Simulation summary

We ran transition-state theory on ωB97M-V//r2SCAN+rVV10 on the reaction O-H* + WF6 → O-WF5* + HF at a full inhibitor layer of (dimethylamino)trimethylsilane (bound by SiMe3(NMe2) + H* → SiC3H9* + C2H7N; 2.8 per nm²), less one molecule per cell, on OH-terminated amorphous SiO2 (4.1 OH nm⁻²) (supercell area 1.45 nm², p_gas = 10 Pa) (remark: not checked against measurements; one patch of a glass that a learned potential made; the slab has a lower form; with estimated vibrations) and found that its Arrhenius activation energy of the reaction from the adsorbed state (400 °C) is 0.97 eV, its log10 of the rate constant of the reaction from the adsorbed state in s⁻¹ (400 °C) is 4.3, its log10 of the reverse rate constant in s⁻¹ (400 °C) is 9.1 and its log10 of the reaction probability per collision (400 °C) is -9.4.